Computed values

[CCSD(T)//ωB97X-D3(BJ)] gas-phase electron-impact dissociative ionization Nb(SiH3)Cl4 + e⁻ → SiH3⁺ + NbCl4 + 2e⁻ (remark: not checked against measurements): thermochemical threshold Eth(0 K) = 9.55 eV
[PBE0-D3(BJ)//ωB97X-D3(BJ)] e + Cr(CO)4(N2) → N2 + Cr(CO)4+ + 2e (dissociative ionization, gas phase) (remark: a ground state's spin is unsure): thermochemical threshold Eth(0 K) = 7.86 eV
[B2GP-PLYP-D3(BJ)//ωB97X-D3(BJ)] gas-phase ion-pair formation e⁻ + Cu(nacnac)(PF3) → Cu(nacnac)⁺ + PF3⁻ + e⁻, nacnac: N,N'-dimethyl-2,4-pentanediiminato (remark: not checked against measurements; spin-contaminated): thermochemical threshold Eth(0 K) = 8.65 eV
[B2GP-PLYP-D3(BJ)//ωB97X-D3(BJ)] the gas-phase dissociative electron attachment e⁻ + NbF4(NEtMe) → NbF3(NEtMe)⁻ + F (remark: not checked against measurements): thermochemical threshold Eth(0 K) = 4.51 eV
[ωB97M-V//ωB97X-D3(BJ)] gas-phase dissociative electron attachment e⁻ + Cr(CO)5(NCMe) → Cr(CO)5⁻ + MeCN, NCMe: acetonitrile (remark: not checked against measurements): thermochemical threshold Eth(0 K) = -0.68 eV
[CCSD(T)//ωB97X-D3(BJ)] gas-phase ion-pair formation e⁻ + Sn(OH)(Me-amd) → Sn(Me-amd)⁺ + OH⁻ + e⁻, Me-amd: N,N'-dimethylacetamidinato (remark: not checked against measurements): thermochemical threshold Eth(0 K) = 7.84 eV
[ωB97M-V//ωB97X-D3(BJ)] the gas-phase dissociative ionization e⁻ + Si(NMe2)2 → Si(NMe2) + NMe2⁺ (rearranged) + 2 e⁻ (remark: not checked against measurements): thermochemical threshold Eth(0 K) = 9.35 eV
[CCSD(T)//ωB97X-D3(BJ)] gas-phase dissociative electron attachment e⁻ + Se(OiPr)2 → Se(OiPr)⁻ + OiPr (remark: not checked against measurements): thermochemical threshold Eth(0 K) = 0.75 eV